Calculated properties

* Pt3Sc2Mg2 (R-3m, no. 166): HSE06 hybrid DFT (remark: doubtful: it includes the strain energy of another functional's geometry) formation energy -1.1 eV/atom
* HgCd5Te6 (P1, no. 1): mBEEF calculated widest gap near the Fermi level 0.780 eV, calculated gap between filled and empty levels 0.780 eV
* PbCs2GeBr6 (I4/mmm, no. 139), chlorine substitutional on bromine, 1 in 18: PET-OMat-S (machine-learned potential) substitution energy -0.4 eV
* Zn5Cu4Ag(110) (P4/mmm, no. 123), 8.1 Å film: optB88-vdW (remark: doubtful) density of states within about 0.2 eV of the Fermi level 0.262 states/eV per atom
* VTe2 (P-6m2, no. 187), antimony substitutional on tellurium (site 1 of 4), 12.5% Sb: HSE06+D3(BJ) net spin moment of the cell 5.662 μB, largest spin moment on one atom 2.036 μB
* MnPbMg2O6 (R3, no. 146): HSE06 hybrid DFT calculated widest gap near the Fermi level 2.750 eV, calculated gap between filled and empty levels 2.750 eV, largest spin moment on one atom 2.796 μB
* Ga3AlInBP6 (Cm, no. 8): HSE06 hybrid DFT mean distance from Ga to its 4 nearest neighbours 2.366 Å, mean distance from Al to its 4 nearest neighbours 2.359 Å
* W2S3Te, bismuth substitutional on tungsten (next to 5 S and 1 Te) in a sheet, 1 in 12: DFT-LDA (remark: doubtful: it includes the strain energy of another functional's geometry) substitution energy 5.0 eV
* Al2Co3Ir2Ti (P-4m2, no. 115), neutral aluminum on the cobalt site (8-fold site), 32-atom cell, from the pure elements: DFT (PBEsol) formation energy -2.0 eV
* GaAgTe2 (P2_1/c, no. 14): HSE06 hybrid DFT lattice constant a 8.393 Å, lattice constant b 8.424 Å, lattice constant c 7.569 Å, density 5.896 g/cm³, mean distance to the nearest neighbour 2.677 Å, β of the conventional cell 114.3 °; vs expt.: GaAgTe2 (chalcopyrite, I-42d): density 6.05 g/cm³ (X-ray)
* NiAgO2, slab cut parallel to the (100) plane, about 10 Å thick (on the ordered crystal's own axes), with S for the outermost O: r2SCAN meta-GGA (remark: doubtful) ionization energy 5.3 eV
* LaGa3Al (I4mm), (100) surface, 6.7 Å film: DFT-LDA work function 4.2 eV